Simulation summary

formula; space group; case; method; remark; result
MoNi4Pd2Zn; P-4m2; -; r2SCAN meta-GGA; -; D(E) averaged from about 0.2 eV below to about 0.2 eV above EF 0.429 states/eV per atom
Ti3ZrBi2P2; P-3m1; P3m1 order with 4% unlike pairs; HSE06 hybrid DFT; -; calculated band gap 0.00 eV
CoPt2; Immm; 90° spin spiral; GGA-PBEsol; -; "D(E) averaged from about 0.4 eV below to about 0.4 eV above EF 1.475 states/eV per atom; largest local magnetic moment (spin contribution) 1.773 μ_B"
KMgBiI6; P312; +0.5% biaxial strain in the (0001) plane; r²SCAN+rVV10; -; CBM effective mass 0.89 m_0
ScBiO3; Cc; +1.5% uniaxial strain along [001], other dimensions held; MS0; -; calculated band gap 2.91 eV
MgSnH6; R-3; -; TASK; -; calculated Eg (direct) 2.570 eV
WNi7; Fm-3m; -; HSE06 hybrid DFT; -; calculated band gap 0.00 eV
LaFe2Sn; P63/mmc; -; r2SCAN meta-GGA; doubtful; "shear modulus (VRH average) 31.39 GPa; Hill-averaged Young's modulus 82.24 GPa; single-crystal elastic constant C11 156.8 GPa; single-crystal elastic constant C12 88.51 GPa; single-crystal elastic constant C13 29.94 GPa; single-crystal elastic constant C33 90.22 GPa"
Ge4Sb2S7; R-3m; -; r²SCAN+rVV10; -; average volume per atom 21.3 Å³/atom
Ge2H12B2N2; P21/c; at 4 gigapascals; MS-PBEl; -; calculated Eg (direct) 3.941 eV
Rh10SnGe5; Pm; +3% biaxial strain in the (001) plane; HSE06 hybrid DFT; -; calculated band gap 0.00 eV
1T-TaS2; P-3m1; -2.25% uniaxial strain along [11-20], other dimensions held; rMS-RPBEl; -; "D(E) averaged from about 0.2 eV below to about 0.2 eV above EF 0.465 states/eV per atom; average Fermi velocity 5.628 10⁵ m/s"